DFT results

According to rev-vdW-DF2, the band of the O-H stretch of OH bonded to Si (one mode per cell) at the reacting site after the step O-H* + Hf(NMe2)4 → O-Hf(NMe2)3* + HNMe2 on Si0.5Ge0.5(100) with OH bonded to each dimer's Si and H bonded to its Ge, alternating from side to side along the dimer row (1.2 nm² cell) (remark: not checked against measurements; one random arrangement of the alloy; the product may have lower forms) has an infrared intensity (per cell, field normal to the surface) of 5.7 km/mol.
At the r2SCAN+rVV10 level, the band of the bend of NH bonded to two Si (mixed with the wag of NH2 bonded to Si; the lower in wavenumber of 2 such; one mode per cell) at the reacting site after the step N-H* + MoCl5 → N-MoCl4* + HCl on β-Si3N4(0001) covered with NH2 (6.0 nm⁻²) and NH (6.0 nm⁻²) (1.5 nm² cell) (remark: not checked against measurements; other bonds also changed, which the equation doesn't show; the product may have lower forms; less sure, as it couples to atoms that were held) shows an infrared intensity (per cell, field normal to the surface) of 1.9 km/mol.
According to rev-vdW-DF2, the band of the antisymmetric deformation of CH3 bonded to C (2 modes per cell) at the reacting site after the step Si-H* + Hf(NEtMe)4 → Si-NEtMe* + HfH(NEtMe)3 on H-saturated Si(100)-2×1 (two H per dimer, one on each Si) (1.2 nm² cell) (remark: not checked against measurements; the product may have lower forms) has an infrared intensity (per cell, field normal to the surface) of 4.4 km/mol.
According to GGA-PBEsol, the band of the symmetric W-F stretch of F bonded to W (one mode per cell) at the reacting site after the step O-SiMe3* + WF6 → O-WF5* + SiMe3F (earlier: SiMe3(NMe2) binds at O-H and loses NMe2 as HNMe2) on α-cristobalite SiO2(101) slab bearing 4.9 single silanols (≡Si-OH) per square nanometer of surface (1.6 nm² cell) (remark: not checked against measurements; the product may have lower forms; less sure, as it couples to atoms that were held; rough, from few k-points) has an infrared intensity (per cell, summed over both in-plane directions) of 42 km/mol.